Simulation summary

compound & symmetry & case & theory & remark & result \\
\hline
Ga3AlP4 & P-43m, No. 215 & Bi replacing Ga, atomically ordered alloy & DD-RSH-CAM & - & nearest-neighbour Bi–P distance, charge state +2 2.55 Å; displacement of Bi from the lattice site in charge state +2 0.00 Å; nearest-neighbour Bi–P distance, charge state +1 2.62 Å; displacement of Bi from the lattice site in charge state +1 0.01 Å; nearest-neighbour Bi–P distance, charge state 0 2.69 Å; displacement of Bi from the lattice site in charge state 0 0.01 Å \\
VN & P-6m2, No. 187 & Fe in solid solution, rich limits from the elemental reference phases or the onset of spontaneous vacancy formation, neglecting secondary compound phases & r2SCAN & not checked against measurements & Q_int (equilibrium, V-rich, from the most stable site) 7.24 eV; Q_int (equilibrium, N-rich, from the most stable site) 9.95 eV \\
reaction Ir(EtCp)(chd)* → Ir(chd)* + (EtCp)* on Ir(211) precovered with 1.6 (EtCp) per nm² & - & 1.82 nm² cell, chd: 1,3-cyclohexadiene & r2SCAN+rVV10//rev-vdW-DF2 & the same calculation in rev-vdW-DF2 missed its lab check on clean surfaces' barriers; the barrier may be far too high, as the path may not begin at the reactant's lowest pose; it binds differently on the clean surface & difference in gas-referenced transition-state energy between the covered and clean surfaces (covered − clean) 2.62 eV \\
IrO2 & P4_2/mnm, No. 136 & interstitial vanadium diffusion & optB86b-vdW on r2SCAN geometries & not checked against measurements & diffusion barrier along [001] 0.18 eV; Em (3D) 1.48 eV; solution energy at the highest saddle point, relative to bulk V 0.10 eV \\
hydroxylated wurtzite ZnO(0001) (5.6 bridging OH/nm²) & - & surface Zn atom (bonded to 3 O, and to C of the adsorbate; 1.2 Å below the adsorbate-free surface's top heavy atom) beside intact adsorbed acetylacetone (enol), coverage = 0.92/nm2 & HSE06 ΔSCF on r2SCAN+rVV10 geometries & the slab has an unscreened polarization field; the slab's own field lowers the top's lines by roughly 0.2 eV against the substrate's; its calibration, in a metal, may not carry over; at best metastable, as a reacted form is lower; a bond of the surface opens & BE(Zn 2p3/2) relative to E_vac of the surface prior to adsorption (single-line experimental calibration) 1024.36 eV \\
cubic BAs & F-43m & vanadium (V, which isn't a vacancy) on B's site & HSE06 & this method missed its lab check on levels & zero-phonon line (ZPL) for hole capture at q = -1 0.92 eV; reorganisation energy λ for hole capture by a centre of charge -1 0.10 eV; mean energy of the phonons coupled to hole capture by a centre of charge -1 49 meV; lower-bound Huang-Rhys factor for capture of a hole by the defect with charge -1 2.0; classical energy barrier for hole capture by multiphonon emission at charge -1 1.69 eV; free-to-bound emission peak (radiative hole capture, initial q = -1) 0.82 eV \\
a-In–Ga–Zn–O with cation ratio In:Ga:Zn = 1:4:1 & - & O atom (bonded to 3 Ga; 3.52 Å from the defect) at an O vacancy holding one H (charge -1; as H on metal; the missing O was bonded to 2 Ga and 1 Zn; nearest metals Ga at 1.3 Å, Ga at 1.7 Å, Zn at 2.1 Å, Ga at 3.0 Å and Ga at 3.5 Å) & HSE06 on r2SCAN geometries & such values missed their lab check; a learned potential made the glass; metals trap two of the electrons, and in HSE06 such forms are almost never as stable as charge +1 & ¹⁷O C_Q 6.40 MHz \\
gallium zinc oxide (amorphous, 1 Ga per 1 Zn) & - & H atom (of a hydroxyl; nearest O at 0.966 and 2.50 Å; its O has Ga at 1.87 Å (which has 4 O), Zn at 2.00 Å (4 O)) at interstitial H (charge +1; as a hydroxyl; nearest metals Ga at 2.4 Å, Zn at 2.6 Å, Ga at 3.2 Å, Zn at 3.4 Å and Zn at 3.6 Å) & HSE06 on r2SCAN geometries & such values missed their lab check, which had only other elements; a learned potential made the glass; includes a lasting rearrangement of the glass & quadrupolar coupling C_Q(²H) 0.302 MHz; quadrupolar asymmetry parameter ηQ 0.06 \\
AlN(10-10) slab with each top Al terminated by a single OH and each top N by a single H & - & surface O atom (bonded to Al, and to Si of the adsorbate; level with the adsorbate-free surface's top heavy atom) beside the adsorbed product of the step O-H* + Si2Cl6 → O-Si(SiCl3)Cl2* + HCl (SiCl3 = trichlorosilyl), coverage = 1.08/nm2 & r2SCAN ΔSCF on r2SCAN+rVV10 geometries & its lab check passed, but had no case like this; the surface is metastable, as it has a lower form; the product may have lower forms & BE(O 1s) relative to E_vac of the surface prior to adsorption (single-line experimental calibration) 536.41 eV \\
Cu & Fm-3m, No. 225 & open ledge with line direction [11-2] on the (111)-oriented surface, not reconstructed, height of one monolayer & LDA on rescaled PBEsol geometries & not checked against measurements; fitted to a few narrow terraces & A in the step energy per length β(w) = β0 + A/w² (w = terrace width) 115 meV Å \\
hafnon (HfSiO4) & - & defect pair of an interstitial H atom and La replacing Hf, charge +2, spin 1, about C1 symmetry, nucleus: Si with 4 O at 1.60 to 1.65 Å, 1.65 Å from the atom with the most spin & HSE06 & the defect's images may have set the spin's place & local spin population from Voronoi analysis -0.008 electrons; Ns↑ − Ns↓ in the atom's PAW sphere -0.003 electrons; PAW-sphere p spin population of the atom -0.007 electrons; d-projected spin magnetization within the atom's PAW sphere 0.001 electrons \\
PtSi & Pnma, No. 62 & freestanding [010]-oriented nanowire, 1.35 nm in diameter,, 34 atoms/cell, cell formula Pt17Si17, 300 K, I ∥ wire axis & PBEsol + non-self-consistent spin-orbit coupling on rescaled r2SCAN geometries & not checked against measurements & ballistic conductance Gb 8.32 G₀; Sharvin conductance per unit cross section GSh/A 0.458 ×10¹⁵ S/m²; ballistic conductance per area normalized to the bulk value 1.13; fraction of bulk conductivity at the same constant scattering time 0.706 \\